DFT results

We ran SevenNet-0 (machine-learned potential) on ordered ScTiNi₄Al₀.₅Ga₁.₅ in Cm and found that its polycrystalline transverse sound velocity is 2.336 km/s and its Debye temperature Θ_D from the average sound velocity is 325.9 K.
We ran PBEsol on RhNiCu₂ in C2/m and found that its polycrystalline transverse sound velocity is 2.816 km/s and its Debye temperature Θ_D from the average sound velocity is 413.9 K.
We ran PET-OMat-S (machine-learned potential) on Y₆Ni₂LiCu₃Al₆ in P6̄ and found that its polycrystalline transverse sound velocity is 2.565 km/s and its Debye temperature Θ_D from the average sound velocity is 319.2 K.
When Cs2LiAgBr2Cl2 in Pmm2 is calculated with PBEsol, the polycrystalline transverse sound velocity is 1.154 km/s, the Debye temperature Θ_D from the average sound velocity is 123.0 K and the directional harmonic mean hole mass ⟨1/m_h*⟩⁻¹ is 1.219 mₑ.